Calculated properties

formula; case; method; remark; result
amorphous multicomponent oxide with In, Ga and Zn cations in a mole ratio of 2:1:1; "O atom (bonded to 3 In and 1 Zn; to 2 In and 1 Zn without the defect; 2.52 Å from the defect) at an O vacancy holding one H (charge -1; as H on metal; the missing O was bonded to 3 In and 1 Zn; nearest metals In at 2.0 Å, In at 2.1 Å, Zn at 2.3 Å, In at 2.5 Å and Zn at 3.3 Å)"; HSE06 on r2SCAN geometries; "such values missed their lab check; a learned potential made the glass; it may ionize in a larger cell; metals trap two of the electrons, and in HSE06 such forms are almost never as stable as charge +1; includes a lasting rearrangement of the glass"; quadrupole coupling C_Q of ¹⁷O -2.26 MHz
Sr-site co-substituted SrTiO3 perovskite (1 Bi + 1 Li, 8-f.u. cell); lowest-energy config. found, stress = 0, SG P4mm, pseudocubic a ≤ b ≤ c; r2SCAN+rVV10; "not checked against measurements; the cell is polar, so this may be a frozen ferroelectric's response; omits the quantum motion that keeps real SrTiO3 non-polar; includes local shifts around the defects"; ionic polarization from formal charges 36.8 μC/cm²
zinc-blende-type GaN alloyed with Nd at a cation fraction of 33.3%; zero stress, one Ga32Nd16N48 special quasirandom structure (SQS); r2SCAN; not checked against measurements; lattice constant a 4.809 Å
the first intermediate in the aqueous cleavage of the Si-O bond of Si(OH)2F-OSiH3 (a cluster model of SiO2) by acid hydrolysis with H3O⁺; "4 further explicit waters, etchant at 1 mol/L, associative path; at this point: adduct"; B3LYP-D4/C-PCM; -; Si-O distance (bond to the leaving group) 1.648 Å